Simulation summary

Formula & Symmetry & System & Method & Calculated band-gap energy [eV] & experimental value \\
\hline
monoclinic TaVO$_{5}$ & P2$_{1}$/m, monoclinic & (0 1 0)-oriented surface, t$_{film}$ = 5.6 Å & PBEsol & 2.1 & - \\
tetragonal NaGaSe$_{2}$ & I4/mcm, tetragonal & - & PBE0@PBE & 3.2 & - \\
orthorhombic tantalum pentoxide & Pmmn, orthorhombic & (0 1 0)-oriented surface, t$_{film}$ = 19.7 Å & PBE0@PBE & 3.5 & bulk Ta2O5 (phase not stated): band gap 3.85 eV (crystalline) \\
hexagonal TiMoN$_{2}$ & P$\bar{6}$m2, hexagonal & (11$\bar{2}$0)-oriented surface, t$_{film}$ = 5.2 Å & r2SCAN & 0.0 & - \\
trigonal Cu$_{2}$InAlO$_{4}$ & P$\bar{3}$m1, trigonal & (10$\bar{1}$0)-oriented surface, t$_{film}$ = 13.3 Å & PBEsol & 0.4 & - \\
orthorhombic GeSi$_{3}$O$_{8}$ & Immm, orthorhombic & (0 0 1)-oriented surface, t$_{film}$ = 9.2 Å & HSE06@PBE & 4.0 & - \\
gallium antimonide & - & (110) thin film, thickness ~11 Å, Bi replacing the outermost Sb atoms & PBE & 0.3 & - \\
rhombohedral MgZnSe$_{2}$ & R3m, rhombohedral & - & GLLB-SC & 3.0 & - \\
Li4AgCuSb2 & R3m & (11-20) surface, 9.2 Å film & vdW-DF-C09 & 0.3 & - \\
monoclinic HfNbS$_{4}$ & P2/m, monoclinic & - & PBE+D3(BJ) & 0.0 & - \\
trigonal zinc silicon nitride & P3m1, trigonal & (11$\bar{2}$0)-oriented surface, t$_{film}$ = 9.1 Å & HSE06@PBE & 2.5 & - \\
calcium oxide & - & - & HSE06@PBE & 5.6 & band gap 6.9 eV (rocksalt) \\